Calculated properties

1. Y3SbTe6, sheet: HSE calculated direct band gap 1.702 eV
2. tetragonal BiMnNa in No. 129, -1.5% (110) biaxial strain: r²SCAN calculated direct band gap 0.964 eV
3. beta-trigermanium tetranitride in No. 176, starting from the P63/m structure: HSE06@PBE calculated direct band gap 3.611 eV
4. RbNbO3 in P4mm, on the lattice of KNbO3: r²SCAN calculated direct band gap 2.762 eV
5. Sc2Sb2S3Te3 in C2/m: PBE+D3(BJ) calculated direct band gap 0.229 eV
6. tetragonal barium metatitanate: revPBE+U calculated direct band gap 2.867 eV; vs experiment: smallest direct gap 3.13 eV (tetragonal, single crystal, 298 K, from k^2 extrapolation, optical absorption edge)
7. rhombohedral VBiLi2O6 in No. 146: PBE0 calculated direct band gap 3.321 eV
8. CdI2, sheet, -3% biaxial strain in its plane: HSE06@PBE calculated direct band gap 3.564 eV